DFT results

near-interface V_Si-H defect at SiO₂ on the polar faces of 4H-SiC, 0.7 Å deep in 4H-SiC, interface 1, Si-face (0001) 4H-SiC/SiO₂ | HSE (remark: one site in one model; a broken-symmetry spin state; this method missed its lab check) | (-1/-2) charge transition level above the VBM of 4H-SiC 1.88 eV